DD-PBE0 on HSE06 geometries gives Zr on Si's site next to interstitial Na in alpha-quartz SiO2 (P3221) (charge 0, spin 1/2, about C1 symmetry, nucleus: Na with 6 O at 2.14 to 2.47 Å, part of the defect, 3.16 Å from the atom with the most spin) (remark: this charge is never the stable one; the sign means little, as η is near 1) a ²³Na quadrupolar coupling constant CQ of 5.46 MHz.